DFT results

ZrHfSe₂Te₂ (P2/m)
functional: r2SCAN+rVV10
E_f: -1.27 eV atom⁻¹

Au₄TeSe₅ (I4/m)
functional: r2SCAN meta-GGA
E_f: 0.06 eV atom⁻¹

PdAuIn (I4mm)
functional: r2SCAN meta-GGA
E_f: -0.35 eV atom⁻¹

Co₅Pd₂Ni₅ (C2/m)
functional: DFT (PBEsol)
E_f: 0.03 eV atom⁻¹

Cr6GaP (Pm-3)
functional: r2SCAN meta-GGA
E_f: -0.03 eV atom⁻¹

HfTi₂Si₃ (C2/c)
functional: DFT-LDA
remark: doubtful: it includes the strain energy of another functional's geometry
E_f: -0.84 eV atom⁻¹

Fr₄ZnP₂ (R3̄m)
functional: PET-MAD-S 1.6 (machine-learned potential)
E_f: -0.43 eV atom⁻¹

AgTeO3 (P21/m)
functional: PBEsol+D3(BJ)
remark: doubtful: it includes the strain energy of another functional's geometry
E_f: -0.79 eV atom⁻¹